breakdown of RuH$_2$(PF$_3$)$_4$ already adsorbed on Al/Ru-terminated RuAl(110) into RuH$_2$(PF$_3$)$_3$* and PF$_3$* by harmonic transition-state theory on r2SCAN+rVV10//rev-vdW-DF2 (remark: the same calculation in rev-vdW-DF2 missed its lab check on barriers; only an estimate, as no saddle converged; the slab's lower magnetic state isn't used) => log10 of the reverse rate constant in s⁻¹ at 300 °C, per site at unit coverages -17.1, base-10 logarithm of the reactive sticking coefficient at 300 °C 0.0